First-principles data

According to r²SCAN+rVV10, the band of the wag of GeH2 bonded to Ge (mixed with the rock of GeH2 bonded to Ge; the lower in wavenumber of 2 such; one mode per cell) at the reacting site after the step Ge2H6(g) → Ge2H5* + H* (at the two atoms of one dimer (bare Ge and bare Ge)) on bare Si(001) slab with the (2×1) reconstruction (cell covering 2.4 square nanometres) (remark: not checked against measurements; the product may have lower forms) has an out-of-plane IR intensity per cell of 15 km/mol.

At the PBEsol level, the band of the antisymmetric deformation of CH3 bonded to O (2 modes per cell) at the reacting site after the step O-HfCl3* + MeOH → O-HfCl2(OMe)* + HCl (earlier: HfCl4 binds at O-H and loses Cl as HCl) on low-cristobalite SiO2(101) (single-silanol coverage: 4.9 nm⁻²) (cell covering 1.6 square nanometres) (remark: not checked against measurements; the product may have lower forms) shows an out-of-plane IR intensity per cell of 4.0 km/mol.

According to PBEsol, the band of the symmetric Hf-O stretch of OH bonded to two Hf (mixed with the antisymmetric Hf-O stretch of O bonded to four Hf; one mode per cell) at the reacting site after the step O-HfCl3* + H2O → O-HfCl2(OH)* + HCl (earlier: HfCl4 binds at O-H and loses Cl as HCl) on hydroxylated m-HfO2(-111) with 2.3 terminal and 2.3 bridging OH groups per nm² (cell covering 1.3 square nanometres) (remark: not checked against measurements; the product may have lower forms; less sure, as it couples to atoms that were held) has an out-of-plane IR intensity per cell of 6.0 km/mol.

According to PBEsol, the band of the C-O stretch of CO bonded to Ni (one mode per cell) at the reacting site after the step Ni(CO)4 → Ni(CO)3* + CO* on bare Ru(0001) (1.0 nm² cell) (remark: not checked against measurements; the product may have lower forms) has an out-of-plane IR intensity per cell of 350 km/mol.